First-principles data

## YSbSe3 [Pnma]
DFT (r2SCAN) results
magnetic moment: 0.00 μB per atom

## Au5CdSi [Cmcm]
DFT (r2SCAN) results
magnetic moment: 0.00 μB per atom

## monoclinic Cu1 K2 S2 Se2 V1 [C2/c]
DFT (r2SCAN) results
magnetic moment: 0.00 μB per atom

## rhombohedral K1 S2 Sc1 [R-3m]
r2SCAN+rVV10 results
magnetic moment: 0.00 μB per atom